When Sc4Zn (space group I4/mmm) (wavelength: 633, thickness: 10) is calculated with GGA-PBEsol, the lowest plasma energy ħω_p over all polarisations is 2.39 eV, the ω_p,mid/ω_p,max (principal values) is 1, the reflectance (633 nm) is 50 %, the quasi-static Q_LSPR (−ε_1/ε_2) at 633 nm is 0.06, the CIELAB lightness is 76 and the CIE a* is 1. When HfBeBi (space group No. 63) is calculated with r2SCAN+rVV10, the G is 31 GPa and the Young's modulus is 77 GPa.